When a film with its surfaces parallel to the (110) planes of F₆PbZr (thickness of about 9 Å, with substitution of the outermost F by Br) is calculated with r2SCAN, the ionization potential is 7.46 eV.
We ran HSE06 on a (100)-oriented BaLi₂SiTe₄ surface (I4̄2m, no. 121) (3.7-Å-thick slab) and found that its ionization potential is 5.79 eV.
When a (110)-oriented As₂GaK₂Li surface (Cmce, no. 64) (4.8-Å-thick slab) is calculated with PBEsol, the ionization potential is 3.12 eV.
We ran HSE06 on a (100)-oriented ordered RbCl₀.₈I₀.₂ surface (C2/m, no. 12) (13.7-Å-thick slab) and found that its ionization potential is 5.14 eV.
We ran PBEsol on the (010) surface of CaBi2O4 (C2/m) (8.8 Å film) and found that its ionization potential is 4.85 eV.
When a (110)-oriented I₃InMn surface (C2/m, no. 12) (8.5-Å-thick slab) is calculated with PBEsol (remark: not the ground state), the ionization potential is 5.68 eV.
We ran PBEsol on a (001)-oriented Al₂Ge₂O₇ surface (C2/c, no. 15) (4.6-Å-thick slab) and found that its ionization potential is 6.63 eV.
We ran HSE06 on a (110)-oriented CGeSi₂ surface (Fmm2, no. 42) (13.0-Å-thick slab) and found that its ionization potential is 5.01 eV.
We ran HSE06 on a (112̄0)-oriented BiCuSr surface (P6̄m2, no. 187) (13.6-Å-thick slab) and found that its ionization potential is 3.52 eV.
When a (010)-oriented ordered Cd₀.₈Hg₀.₂Se₀.₂Te₀.₈ surface (Imm2, no. 44) (11.4-Å-thick slab) is calculated with PBEsol, the ionization potential is 5.21 eV.
When a (001)-oriented scheelite-type F₄SrZn surface (5.8-Å-thick slab) is calculated with r2SCAN, the ionization potential is 8.25 eV.
When a Vac_Te⁰ center (site 2 of 5) in a sheet of BiSb₃SeTe₅ (supercell of 20 atoms) is calculated with LDA (remark: doubtful), the ionization potential is 4.68 eV.